First-principles data

a Ge dangling bond (backed by three Si) near the interface of SiO2 on relaxed Si0.75Ge0.25(001), 0.6 Å into the Si0.75Ge0.25 from interface 2 by HSE06 (remark: one site in one model; this method failed its lab check on Si and SiC) => 0/-1 CTL relative to the Si₀.₇₅Ge₀.₂₅ VBM 0.70 eV, depth of the (0/-1) level below the Si₀.₇₅Ge₀.₂₅ conduction band minimum 0.30 eV, E(0/-1) − EV, with EV of amorphous SiO₂ 4.74 eV, energy from the 0/-1 transition level up to the amorphous SiO₂ CBM 2.73 eV